DFT results

Crystal	Case	Functional	q_Bader of the reacting O atom at the TS [e]	q_Bader of the reacting H atom at the TS [e]	q_Bader of the reacting Fe atom at the TS [e]
α-cristobalite SiO2(101) surface with a single-silanol density of 4.9 nm⁻²	reaction O-H* + Fe(iPr-amd)2 → O-Fe(iPr-amd)* + HiPr-amd (first ligand exchange; iPr-amd = N,N'-diisopropylacetamidinato), surface cell area 1.63 nm²	r²SCAN+rVV10	-1.51	0.62	1.31